DFT results

PBEsol predicts that Sb replacing Mo (SbMo) in MoP (P3m1, No. 156) (substitution level 1/18) has a mean density of states in a window of roughly ±0.4 eV centred on E$_{F}$ of 0.414 states/eV per atom.
LDA gives Sc$_{2}$IrInO$_{8}$ (Cmmm, No. 65) a mean density of states in a window of roughly ±0.4 eV centred on E$_{F}$ of 0.434 states/eV per atom.
MACE-MPA-0 (machine-learned potential) gives a neutral Ni-on-Nb antisite in NbNi2Al (P63/mmc) (32-atom cell, from the pure elements) an energy of formation of 1.80 eV.
optPBE-vdW gives a (100) surface slab of Fe$_{10}$Si (ca. 10 Å thick) an E$_{vac}$ − E$_{F}$ of 4.28 eV.